Calculated properties

We ran DFT-r2SCAN on a sheet of WMoSe3Te (-0.75% uniaxial strain in its plane, at right angles to a shortest lattice vector) (remark: doubtful) and found that its VBM depth below vacuum is 5.5 eV.